O vacancy with added H near the interface of orthorhombic Hf0.5Zr0.5O2(100) on amorphous SiO2, in orthorhombic Hf0.5Zr0.5O2, 0.7 Å from interface 1; TASK (remark: one site in one model; a metastable level in HSE06; the passivant doesn't stay bonded at the defect; includes a wider rearrangement of the stack; its depth differs with its charge; the same calculation in HSE06 missed its lab check); E(+3/+2) − Ev, orthorhombic Hf0.5Zr0.5O2 4.45 eV